First-principles data

formula	space group	functional	cell volume per atom [Å³ per atom]
Re3ON	P-3m1	r2SCAN meta-GGA	11.8
Na$_{3}$LiPd$_{2}$C$_{8}$	No. 6	HSE06 hybrid DFT	15.1